At the DD-PBE0 level, the +2 charge state of a peroxide created by self-trapping of holes in a-In-Ga-O (In-to-Ga ratio of 1 to 5) (on atoms within a few Å of an O site at the top of the valence band, originally bonded to Ga at 1.77 Å, Ga at 1.81 Å) (remark: a learned potential made the glass; not checked against measurements, and a related check on crystals missed; a single hole may be bound too weakly; one site in one model) shows an effective correlation energy U of -0.48 eV.
At the TASK level, an O monovacancy close to the am-Al2O3/beta-Ga2O3(-201) heterointerface (0.8 Å into the β-Ga2O3 from interface 2, at a site bonded to 3 Ga) (remark: one site in one model; includes a wider rearrangement of the stack; the same calculation in HSE06 missed its lab check) shows an effective correlation energy U (charge +1) of -0.63 eV.
According to hybrid DFT (HSE06), a Si dangling bond (backed by three O) near the interface of SiO2 on Si0.75Ge0.25(001) strained to Si (3.6 Å into the amorphous SiO2 from interface 2) (remark: one site in one model; this method missed its lab check) has an effective correlation energy U (charge 0) of 1.77 eV.
According to hybrid DFT (HSE06), interstitial O in amorphous In-Ga-Zn oxide (In:Ga:Zn = 3:1:2) (at a site where it rests at charge 0 as a peroxide ion, with O bonded to Ga at 1.89 Å, In at 2.25 Å, and O bonded to In at 2.29 Å, In at 2.31 Å) (remark: a learned potential made the glass; not checked against measurements, and a related check on crystals missed; a single hole may be bound too weakly; one site in one model; a lower form of another sort isn't counted) has an effective correlation energy U of -1.88 eV.